DFT results

compound & symmetry & method & remark & result \\
\hline
YInOSe2 & #129 & GGA-PBEsol & doubtful & hole eff. mass (directional harmonic avg.) 0.445 m_e \\
Rb3K3Hg3TeSe2 & #44 & GGA-PBEsol & doubtful & hole eff. mass (directional harmonic avg.) 0.620 m_e \\
ZnWN2 & #194 & GGA-PBEsol & doubtful: the gap is so narrow that the bands may be inverted & hole eff. mass (directional harmonic avg.) 0.656 m_e \\
BaHfTe3 & #167 & r²SCAN & - & hole eff. mass (directional harmonic avg.) 0.131 m_e \\
Mg6ZnO7 & #139 & GGA-PBEsol & - & hole eff. mass (directional harmonic avg.) 0.825 m_e; G_H 117.4 GPa; Young's modulus (Voigt–Reuss–Hill average) 284.6 GPa; elastic tensor component C11 332.2 GPa; elastic tensor component C12 59.84 GPa \\
MgCd2Zn3O6 & #156 & r²SCAN & - & hole eff. mass (directional harmonic avg.) 0.581 m_e \\
MgPb2Zn2Se5 & #119 & HISS & doubtful & hole eff. mass (directional harmonic avg.) 0.756 m_e \\
BaMgS2 & #63 & DFT-LDA & - & hole eff. mass (directional harmonic avg.) 0.627 m_e \\
Ag2CdGeS2Se2 & #42 & LAK & doubtful & hole eff. mass (directional harmonic avg.) 0.382 m_e \\
MgHgZn2S4 & P3m1 & GGA-PBEsol & - & hole eff. mass (directional harmonic avg.) 0.433 m_e; G_H 22.85 GPa; Young's modulus (Voigt–Reuss–Hill average) 61.48 GPa; elastic tensor component C11 94.98 GPa; elastic tensor component C12 51.07 GPa \\
Na2AgPO4 & #121 & v2-sregTM & - & hole eff. mass (directional harmonic avg.) 1.727 m_e \\
Rb2Li2SnO4 & #12 & GGA-PBEsol & - & hole eff. mass (directional harmonic avg.) 1.955 m_e; G_H 38.67 GPa; Young's modulus (Voigt–Reuss–Hill average) 97.87 GPa; polycrystalline Poisson's ratio ν (Hill average) 0.265; longitudinal sound velocity v_l (polycrystalline) 4.906 km/s \\